First-principles data

HSE12s gives cubic AlVO₄ (#216) (under an applied pressure of 3 GPa) a calculated bandgap of 5.41 eV.